DFT results

Calculations on substitutional Mo in cubic diamond (carbon) with DD-RSH-CAM yield a nearest-neighbour Mo–C distance, charge state +2 of 1.80 Å, an off-center displacement of Mo (charge state +2) of 0.55 Å, a nearest-neighbour Mo–C distance, charge state +1 of 1.83 Å, an off-center displacement of Mo (charge state +1) of 0.13 Å, a nearest-neighbour Mo–C distance, charge state 0 of 1.84 Å and an off-center displacement of Mo (charge state 0) of 0.04 Å.

With HSE06, we obtain for a Mo-on-Si substitution in 4H-silicon carbide (P6₃mc, No. 186) (substitutional site 2a, coordination number 4 with C ligands, mean bond length at the site 1.88 Å) a nearest-neighbour Mo–C distance, charge state -1 of 2.05 Å and an off-center displacement of Mo (charge state -1) of 0.09 Å.